Neutral Lu$_\text{Na}$ in NaCaLuH$_6$ (P$\bar{6}$, #174) (54 atoms/cell) was studied in r2SCAN meta-GGA, where its largest shift of a host atom equals 0.336 Å.

Within r2SCAN meta-GGA, a neutral H vacancy (4-fold site) in FrNaH2 (P4/nmm) (32-atom cell) is found to have a net spin moment of the cell of 1 μB and a largest spin moment on one atom of 0.016 μB.